Calculated properties

According to rVV10, Mo2SSeTe2 (Pm) has a DOS within ~0.2 eV of EF of 0.321 states/eV per atom, a polycrystalline shear modulus in the Voigt-Reuss-Hill approximation of 23.99 GPa, a Hill-averaged Young's modulus of 61.25 GPa and a VRH Poisson's ratio of 0.277.
At the BLYP level, Zn3Hf (P63/mmc) shows a DOS within ~0.2 eV of EF of 0.407 states/eV per atom.
According to DFT-LDA, Cu2Pt3Ge (Cmmm) (lattice fixed to that of Ni3Cu2Ge) has a DOS within ~0.2 eV of EF of 0.250 states/eV per atom.
At the HSE06+D3(BJ) level, NbTiSe4 (P2/m) (under biaxial strain of +2% in the (001) plane) shows a DOS within ~0.2 eV of EF of 0.355 states/eV per atom, a strain energy Es of 7.669 meV/atom and an average in-plane normal stress (+ tensile, − compressive) of 3.075 GPa.
At the DFT (PBEsol) level, CrHgF6 (R-3) shows a DOS within ~0.2 eV of EF of 0.820 states/eV per atom, a spin polarization near EF of 100 % and a maximum atom-resolved spin moment of 1.689 μ_B.
At the DFT (r2SCAN) level, CuPd2 (I4/mmm) shows a DOS within ~0.2 eV of EF of 1.122 states/eV per atom, an avg. Fermi velocity vF of 3.257 10⁵ m/s, a polycrystalline shear modulus in the Voigt-Reuss-Hill approximation of 55.86 GPa, a Hill-averaged Young's modulus of 151.7 GPa, a C11 of 268.2 GPa and a C12 of 113.1 GPa.
At the rev-vdW-DF2 level, As5P3 (P3m1) (+3% uniaxial deformation along [11-20], cell otherwise fixed) shows a DOS within ~0.2 eV of EF of 0.153 states/eV per atom.
At the rev-vdW-DF2 level, Mo3TiCN (Imm2) shows a DOS within ~0.2 eV of EF of 0.499 states/eV per atom.